Calculated properties

Crystal; System; Method; Remark; Result
monoclinic HfO2(010) sandwiched between TiN(001) electrodes with an excess of 7.5 O atoms/nm²; "added O atom (bonded to 4 Ti at 2.01 to 2.31 Å; 0.3 Å into the electrode from the electrode's outer plane) at O on N's site (0.3 Å into the electrode from the electrode's outer plane) in a stack"; LAK ΔSCF on r2SCAN geometries; "atoms' shifts narrowly missed their lab check; one small model of the interface"; O 1s XPS peak position in binding energy (E_F = 0, calibrated to one measured peak) 530.20 eV
α-cristobalite SiO2(101) with 4.9 single silanols per nm²; "surface O atom (bonded to H and Si, and to Mn of the adsorbate; 0.1 Å above the adsorbate-free surface's top heavy atom) beside the adsorbed product of the step O-H* + MnCp2 → O-Mn(C5H5)* + CpH, coverage 0.61 per nm²"; PBEsol ΔSCF on r2SCAN+rVV10 geometries; "its lab check passed, but had no case like this; the product may have lower forms"; "O 1s binding energy (referenced to the vacuum level of the adsorbate-free surface, calibrated to one measured line) 539.07 eV; O 1s relative binding energy (substrate line set to zero) 1.13 eV"
(-111) face of monoclinic-phase HfO2 hydroxylated to 2.3 terminal and 2.3 bridging OH nm⁻² with 2.3 coadsorbed H2O nm⁻²; "surface O atom (bonded to 2 H and Hf; donating an H bond to Cl; 0.2 Å above the adsorbate-free surface's top heavy atom) beside reacted HCl (split into Cl (on Hf) and H (on O)), adsorbed at an areal density of 0.76/nm²"; PBEsol ΔSCF on r2SCAN+rVV10 geometries; "its lab check passed, but had no case like this; other products may be lower"; "O 1s binding energy (referenced to the vacuum level of the adsorbate-free surface, calibrated to one measured line) 538.44 eV; O 1s relative binding energy (substrate line set to zero) 3.56 eV"
(111) face of TiN with a full O adlayer, one-third H-capped, occupying the positions of the missing next N layer; "surface O atom (bonded to 3 Ti, and to C of the adsorbate; 0.1 Å above the adsorbate-free surface's top heavy atom) beside reacted CF2 (turned into CHF2 (with H from the slab, on O)), adsorbed at an areal density of 1.08/nm²"; PBEsol ΔSCF on r2SCAN+rVV10 geometries; "its lab check passed, but had no case like this; an idealized termination; other products may be lower"; O 1s core-level binding energy (CLBE, Fermi-level reference, aligned to one measured peak) 533.16 eV